Task: estimate the r2SCAN result for a film, in (110) orientation, of Pd8ZnIn2 (~12 Å thick, indexed on the ordered crystal's axes, outermost In replaced by Tl).
Answer: workfunction 4.38 eV